At the r²SCAN level, tetragonal Ir$_2$VSi [P4/mmm] shows a bulk modulus B of 256 GPa.